[r²SCAN] 3C-SiC (space group F-43m), Ni on Si's site: distance from the Ni atom to its nearest neighbour, C (charge +1) = 1.92 Å, displacement of the Ni atom from the lattice site (charge +1) = 0.03 Å, distance from the Ni atom to its nearest neighbour, C (charge 0) = 1.95 Å, displacement of the Ni atom from the lattice site (charge 0) = 0.01 Å, distance from the Ni atom to its nearest neighbour, C (charge -1) = 1.98 Å, displacement of the Ni atom from the lattice site (charge -1) = 0.00 Å